Calculated properties

Q: What does RPBE give for a (010) slab of NdRu₂Si [No. 63]?
A: The DFT-RPBE adsorption energy E_ads of N is -0.97 eV.

Task: estimate the HSE06 hybrid DFT result for V₃(BO₃)₂ [No. 58].
Answer: net magnetization 0.00 μB/atom

Task: estimate the r2SCAN meta-GGA result for CoNi₂ [No. 194].
Answer: mass density 9.24 g/cc, energy above the convex hull of competing phases 24 meV/atom, energy of cohesion 4.65 eV/atom and total DOS at the Fermi energy 1.16 per eV per atom

Task: estimate the r2SCAN meta-GGA result for MgPd₄ [No. 198].
Answer: G 40 GPa and Young's modulus of elasticity 110 GPa

Task: estimate the r2SCAN+rVV10 result for SnAs₃ [No. 166].
Answer: mass density 5.99 g/cc, energy above the convex hull of competing phases -12 meV/atom, energy of cohesion 3.22 eV/atom and total DOS at the Fermi energy 0.23 per eV per atom

Q: What does r2SCAN meta-GGA give for a (101̄0) slab of niobium phosphide [No. 194]?
A: The E_vac − EF is 3.61 eV.

Task: estimate the r2SCAN+rVV10 result for a (0001) slab of Ca₂SnBr₆ [No. 166].
Answer: surface energy σ 0.09 J/m²

Q: What does r2SCAN+rVV10 give for NaLi₁₀Ca₄NbSi₄S₂₀ [No. 5]?
A: The K0 is 44 GPa.

Q: What does r2SCAN+rVV10 give for a neutral Te vacancy in CsY2CuTeSe3 [Cmcm]?
A: The change in net spin moment caused by a single vacancy is 0.00 μ_B.

Q: What does r2SCAN meta-GGA give for MgReB₄ [No. 55]?
A: The net magnetization is 0.00 μB/atom.

Task: estimate the r2SCAN, with HSE06's ε∞ result for pyrochlore gadolinium hafnate.
Answer: maximum zone-center phonon frequency with LO-TO splitting 791 cm-1

Task: estimate the r2SCAN meta-GGA result for Ni4VW3O16 [P1].
Answer: mass density 7.38 g/cc, energy of cohesion 5.80 eV/atom and total DOS at the Fermi energy 0.178 per eV per atom

Q: What does G₀W₀@r2SCAN give for chalcopyrite BeSiAs2 [I-42d] (start: r²SCAN)?
A: The lowest direct QP gap from one-shot GW starting from r2SCAN is 1.96 eV and the minimum direct gap minus fundamental gap from G0W0 on top of r2SCAN is 0.04 eV.

Q: What does r2SCAN meta-GGA give for VNiSi [No. 62]?
A: The max. atomic moment is 1.33 μ_B, the μ0M is 0.00 T, the absolute DOS spin polarization at EF is 0.00 % and the FM stabilisation energy against the most favourable competing order is -42 meV per magnetic atom.

Q: What does r2SCAN+U with 1.3 eV on Co give for CoVO4 [Cmcm] (element: O, u: Co 1.3)?
A: The energy to create one oxygen vacancy on a crystal facet is 0.82 eV.

Task: estimate the r2SCAN+rVV10 result for Nb₃S₄ [No. 176].
Answer: G 55 GPa and Young's modulus of elasticity 139 GPa

Q: What does r2SCAN meta-GGA give for TiRhSi [Pnma] (slab: large)?
A: The adsorption energy of H₂O calculated with the r²SCAN functional is -1.01 eV, the adsorption energy of NH₃ calculated with the r²SCAN functional is -1.28 eV and the r2SCAN adsorption energy difference (H₂O minus NH₃) is 0.27 eV.

Q: What does r2SCAN meta-GGA give for Be₄ScTe₆ [No. 164]?
A: The V/N is 24.8 Å³ per atom.

Task: estimate the r2SCAN+U result for the (010) surface of NiAlBO4 [Pnma].
Answer: ionization energy 5.35 eV

Task: estimate the r2SCAN meta-GGA result for Al2O3 [Pbcn].
Answer: mass density 4.07 g/cc, energy above the convex hull of competing phases 101 meV/atom and energy of cohesion 6.35 eV/atom
In the lab, Al2O3 (corundum, R-3c) shows a density of 3.99 g/cm³ (ruby). In the lab, Al2O3 (phase not stated) shows a cohesive energy of 3077 kJ/mol (298 K, atomisation enthalpy at 25 C, from thermochemical cycle).

Q: What does r2SCAN meta-GGA give for lithium indium selenide [No. 227]?
A: The G is 32 GPa and the Young's modulus of elasticity is 78 GPa.

Task: estimate the r2SCAN meta-GGA result for the (211) surface of TiMo2B2 [P4/mbm].
Answer: surface energy σ 3.24 J/m²

Task: estimate the r2SCAN+rVV10 result for Ti₃CBi [No. 63].
Answer: mass density 7.57 g/cc, energy above the convex hull of competing phases -24 meV/atom, energy of cohesion 5.60 eV/atom and total DOS at the Fermi energy 0.58 per eV per atom

Q: What does r2SCAN meta-GGA give for Sc3CoSi2 [Pnma]?
A: The formation energy from the elements is -0.70 eV/atom.

Q: What does the study of adsorption in HSE06 (starting from r2SCAN's structures) give for the (11-20) surface of Ni4RhGaAl4 [R3m]?
A: The HSE06 adsorption energy of H is -0.43 eV.

Q: What does r2SCAN meta-GGA give for lanthanum oxytelluride [No. 38]?
A: The mass density is 6.04 g/cc and the energy of cohesion is 6.41 eV/atom.

Task: estimate the r2SCAN meta-GGA result for Ag₃InF₆ [No. 163].
Answer: r2SCAN electronic dielectric constant 3.09

Task: estimate the r2SCAN+rVV10 result for a (100) slab of VSbO₅ [No. 13].
Answer: E_vac − E_VBM (semilocal DFT) 8.36 eV and electron affinity at the semilocal level 6.62 eV

Q: What does r2SCAN meta-GGA give for Li₅Ta₆Se₁₂ [No. 162]?
A: The surface area fraction of the dominant form on the equilibrium crystal shape is 52 %, the flatness of the equilibrium crystal habit is 2.56, the elongation of the Wulff shape is 1 and the sphericity of the Wulff shape is 0.81.

Task: estimate the r2SCAN+rVV10 result for ZnAu₂SnTe₄ [No. 121].
Answer: V/N 31.1 Å³ per atom

Task: estimate the r2SCAN meta-GGA result for RbMgAlP₂ [No. 13].
Answer: mass density 2.68 g/cc, energy above the convex hull of competing phases -34 meV/atom and energy of cohesion 3.37 eV/atom

Task: estimate the the study of a defect in HSE06 (with r2SCAN's lattice and size correction) result for O vacancy in Hf7SnO16 [P1].
Answer: donor level below the CBM (HSE06) 2.33 eV and HSE06 energy separation between the deepest anion vacancy level and the nearer band edge 2.33 eV